Computed values

amorphous In-Ga-Zn oxide (In:Ga:Zn = 1:3:2), O atom (bonded to 1 In, 1 Ga and 2 Zn; 3.70 Å from the defect) at interstitial H (charge -1; as a hydroxyl; nearest metals Zn at 2.5 Å, In at 2.7 Å, Ga at 2.8 Å, In at 2.8 Å and In at 3.0 Å)
functional: LAK on r2SCAN geometries
remark: such values missed their lab check; a learned potential made the glass; metals trap two of the electrons, and in HSE06 such forms are almost never as stable as charge +1; includes a lasting rearrangement of the glass
¹⁷O QCC (C_Q): -3.28 MHz

amorphous Ga-Zn oxide (Ga:Zn = 1:2), O atom (bonded to 1 Ga and 2 Zn at 1.84 to 1.96 Å), defect-free, quenched sample 2
functional: r2SCAN with semicore states
remark: such values missed their lab check; a learned potential made the glass
¹⁷O QCC (C_Q): 2.80 MHz

amorphous phase of In-Ga-Zn-O with 2:2:1 cation stoichiometry, O atom (bonded to 1 In, 1 Ga and 1 Zn; 2.83 Å from the defect) at interstitial H (charge -1; as H on metal; nearest metals Ga at 1.7 Å, Zn at 1.8 Å, Zn at 2.7 Å, Ga at 3.0 Å and Ga at 3.1 Å)
functional: r²SCAN
remark: such values missed their lab check; a learned potential made the glass; usually not the lowest form at this charge
¹⁷O QCC (C_Q): 4.67 MHz
asymmetry parameter of the nuclear quadrupole interaction: 0.89

amorphous In-Ga-O with In:Ga = 1:1, O atom (bonded to 2 In and 1 Ga; 3.73 Å from the defect) at an O vacancy holding one H (charge -1; as H on metal; the missing O was bonded to 3 In and 1 Ga; nearest metals Ga at 1.7 Å, In at 1.8 Å, In at 2.5 Å, Ga at 3.6 Å and Ga at 3.7 Å)
functional: HSE06 on r2SCAN geometries
remark: such values missed their lab check; a learned potential made the glass; metals trap two of the electrons, and in HSE06 such forms are almost never as stable as charge +1
¹⁷O QCC (C_Q): 3.93 MHz

amorphous phase of In-Ga-Zn-O with 3:2:1 cation stoichiometry, O atom (bonded to 2 In, 1 Ga and 2 Zn; to 2 In, 1 Ga and 1 Zn without the defect; 3.01 Å from the defect) at interstitial H (charge -1; as a hydroxyl; nearest metals Ga at 2.3 Å, Zn at 2.5 Å, Ga at 2.6 Å, In at 2.8 Å and In at 2.8 Å)
functional: HSE06 on r2SCAN geometries
remark: such values missed their lab check; a learned potential made the glass; metals trap two of the electrons, and in HSE06 such forms are almost never as stable as charge +1; includes a lasting rearrangement of the glass
¹⁷O QCC (C_Q): 3.56 MHz

amorphous InGaZnO4 of low density (5.53 g/cm³), O atom (bonded to 2 In and 2 Zn; to 2 In and 1 Zn without the defect; 2.89 Å from the defect) at an O vacancy (charge 0; the missing O was bonded to 1 In and 2 Ga; nearest metals Ga at 1.5 Å, In at 1.7 Å, Ga at 2.5 Å, Zn at 3.3 Å and In at 3.4 Å)
functional: r²SCAN
remark: such values missed their lab check; a learned potential made the glass
¹⁷O QCC (C_Q): -2.74 MHz
asymmetry parameter of the nuclear quadrupole interaction: 0.47

amorphous phase of In-Ga-Zn-O with 2:1:1 cation stoichiometry, O atom (bonded to 2 In and 1 Ga; 3.05 Å from the defect) at an O vacancy holding one H (charge -1; as H on metal; the missing O was bonded to 3 In and 1 Zn; nearest metals Zn at 1.9 Å, In at 2.2 Å, In at 2.2 Å, In at 2.8 Å and Zn at 3.5 Å)
functional: r²SCAN
remark: such values missed their lab check; a learned potential made the glass; it may ionize in a larger cell; metals trap two of the electrons, and in HSE06 such forms are almost never as stable as charge +1
¹⁷O QCC (C_Q): 4.26 MHz
asymmetry parameter of the nuclear quadrupole interaction: 0.31

amorphous In-Ga-Zn oxide (In:Ga:Zn = 2:1:2), O atom (bonded to 1 In, 1 Ga and 2 Zn at 1.90 to 2.18 Å), defect-free, quenched sample 1
functional: r²SCAN
remark: such values missed their lab check; a learned potential made the glass
¹⁷O QCC (C_Q): -2.73 MHz
asymmetry parameter of the nuclear quadrupole interaction: 0.30

glassy In2O3, O atom (bonded to 4 In; 2.99 Å from the defect) at interstitial H (charge +1; as a hydroxyl; nearest metals In at 2.6 Å, In at 2.6 Å, In at 2.9 Å, In at 3.0 Å and In at 3.2 Å)
functional: HSE06 on r2SCAN geometries
remark: such values missed their lab check; a learned potential made the glass
¹⁷O QCC (C_Q): 2.62 MHz

amorphous In-Zn oxide (In:Zn = 1:5), O atom (bonded to 4 Zn; 2.69 Å from the defect) at an O vacancy (charge 0; the missing O was bonded to 4 Zn; nearest metals Zn at 1.7 Å, Zn at 1.9 Å, Zn at 2.1 Å, Zn at 2.8 Å and Zn at 2.9 Å)
functional: LAK on r2SCAN geometries
remark: such values missed their lab check; a learned potential made the glass; it may ionize in a larger cell
¹⁷O QCC (C_Q): -1.76 MHz

amorphous phase of In-Ga-Zn-O with 3:1:2 cation stoichiometry, O atom (bonded to 3 In and 1 Zn; 3.97 Å from the defect) at interstitial H (charge -1; as a hydroxyl; nearest metals Zn at 2.2 Å, In at 2.4 Å, In at 2.6 Å, In at 2.7 Å and Ga at 3.0 Å)
functional: LAK on r2SCAN geometries
remark: such values missed their lab check; a learned potential made the glass; metals trap two of the electrons, and in HSE06 such forms are almost never as stable as charge +1; the sign means little, as η is near 1
¹⁷O QCC (C_Q): 1.71 MHz

amorphous phase of In-Ga-Zn-O with 10:1:1 cation stoichiometry, O atom (bonded to 4 In at 2.15 to 2.21 Å), non-defective cell, melt-quench realization 4
functional: LAK on r2SCAN geometries
remark: such values missed their lab check; a learned potential made the glass; the sign means little, as η is near 1
¹⁷O QCC (C_Q): -0.93 MHz